Computed values

Formula; Symmetry; Functional; Remark; Result
Ag₂AsO₆Ta; R3̄, No. 148; DFT-PBE; -; computed electronic band gap 1.34 eV
BrGe₂PZr₂; P4mm, No. 99; DFT-PBE; -; "density ρ 6.350 g/cm^3; average nearest-neighbour interatomic distance 2.743 Å; a-axis lattice constant 3.721 Å; c-axis lattice parameter 8.286 Å; average of the 5 shortest interatomic distances from the Br site 2.834 Å"
Ga₃Li₂Ni₅; Cmcm, No. 63; DFT-PBE; -; average volume per atom 12.9 Å³/atom
PbBe4SSe4; Imm2; PBE+SOC; doubtful: it includes the strain energy of another functional's geometry; E_form -0.62 eV atom⁻¹